Calculated properties

Crystal  Space group  Theory  Remark  Bulk modulus divided by modulus of rigidity  P-wave velocity V$_{P}$ [km s⁻¹]  Shear wave velocity [km s⁻¹]  Average sound velocity [km s⁻¹]  T$_{Debye}$ [K]  Minimal lattice thermal conductivity (k$_{min}$) [W/m-K]
La$_{2}$RuIn$_{8}$  P4/mmm  r²SCAN  metallic, and in good metals electrons carry most of the heat  1.64  3.92  2.27  2.52  256  0.55
Dy$_{3}$GaO$_{6}$  Cmc2$_{1}$  r²SCAN  -  2.24  5.52  2.92  3.26  411  1.1
Y$_{2}$NiAl$_{4}$Ge$_{2}$  I4/mmm  r²SCAN  metallic, and in good metals electrons carry most of the heat  1.44  6.15  3.69  4.08  461  1.1
Sc$_{2}$MgMn  P4/mmm  r²SCAN  metallic, and in good metals electrons carry most of the heat  1.73  5.52  3.15  3.50  376  0.85
BaCaCuF$_{7}$  P2$_{1}$/c  r²SCAN  -  2.42  4.55  2.35  2.63  325  0.89
TaPd6Ag  P4/mmm  r²SCAN  metallic, and in good metals electrons carry most of the heat  2.84  4.61  2.26  2.54  304  0.82
Y3CS2  C2/m  r²SCAN  metallic, and in good metals electrons carry most of the heat  1.42  6.50  3.92  4.33  478  1.1
Y$_{6}$ScZn$_{2}$  C2/m  r²SCAN  metallic, and in good metals electrons carry most of the heat  1.95  4.10  2.26  2.52  249  0.53
NiRuIrPt  P4mm  r²SCAN  metallic, and in good metals electrons carry most of the heat  1.79  5.44  3.08  3.42  429  1.1
Ca$_{3}$LaAu$_{4}$  Im$\bar{3}$m  r²SCAN  metallic, and in good metals electrons carry most of the heat  2.69  3.21  1.60  1.80  185  0.43
τ-Ni$_{21}$Sn$_{2}$B$_{6}$  -  r²SCAN  metallic, and in good metals electrons carry most of the heat  2.72  6.30  3.13  3.51  487  1.5
Sr3Ga2Ge4  C2/m  r²SCAN  metallic, and in good metals electrons carry most of the heat  1.52  4.24  2.51  2.78  284  0.61